At the rev-vdW-DF2 level, monoclinic WMo3O12 (Pm, No. 6) (+2.4% strain along [100], no Poisson relaxation) shows a hole mass (harmonic mean over directions) of 1.847 m_e, an energy relative to the unstrained cell of 3.386 meV/atom and a uniaxial stress, positive in tension of 3.697 GPa.
According to PW91, trigonal Ga2AlPAs2 (P3m1, No. 156) has a hole mass (harmonic mean over directions) of 0.143 m_e.
According to GGA-PBEsol, rhombohedral Ag3AsSe3 (R3c, No. 161) has a hole mass (harmonic mean over directions) of 0.342 m_e.
According to GGA-PBE, CsSnClIBr (P4/mmm) (+2.4% uniaxial strain along [100]) has a hole mass (harmonic mean over directions) of 0.067 m_e and a uniaxial stress, positive in tension of 0.803 GPa.
According to GGA-PBEsol, monoclinic Sb2Se5 (P2_1/c, No. 14) has a hole mass (harmonic mean over directions) of 0.910 m_e.
According to DFT-LDA, orthorhombic AgCu3O2 (Cmce, No. 64) (+2% biaxial strain in (001), no Poisson relaxation) has a hole mass (harmonic mean over directions) of 0.379 m_e and an energy relative to the unstrained cell of 5.189 meV/atom.
According to PW91, monoclinic MgSc6HfO12 (C2, No. 5) ((001) biaxial strain, ε = -0.5%) has a hole mass (harmonic mean over directions) of 2.829 m_e.
According to DFT-LDA, monoclinic Sn3GeSi2N8 (Pm, No. 6) ((100) biaxial strain, ε = -1%) (remark: doubtful) has a hole mass (harmonic mean over directions) of 1.481 m_e.
At the DFT-LDA level, Al3As2Sb (Imm2) (remark: doubtful) shows a hole mass (harmonic mean over directions) of 0.223 m_e.
According to DFT-LDA, hexagonal Cs6Se2ICl (P-6m2, No. 187) has a hole mass (harmonic mean over directions) of 2.690 m_e.
According to DFT-LDA, orthorhombic Pb3SnTi2O9 (Pmm2, No. 25) (remark: doubtful) has a hole mass (harmonic mean over directions) of 0.510 m_e.
According to GLLB-SC, baddeleyite-type TiO2 (P2_1/c, No. 14) (remark: doubtful) has a hole mass (harmonic mean over directions) of 1.321 m_e. As measured, TiO2 (anatase, I41/amd) has a hole mass of 0.8 m_e (298 K).